DFT results

clean Rh(111), surface Rh atom (bonded to 9 Rh, and to Cl of the adsorbate; 0.1 Å above the adsorbate-free surface's top heavy atom) beside intact adsorbed PCl3, adsorbed at an areal density of 1.01/nm² by RPBE ΔSCF on r2SCAN+rVV10 geometries (remark: its lab check passed, but had no case like this; at best metastable, as a reacted form is lower) => Rh 3d5/2 binding energy (referenced to the Fermi level, calibrated to one measured line) 306.91 eV, binding energy offset of the rhodium 3d5/2 photoemission peak from the substrate's own peak -0.31 eV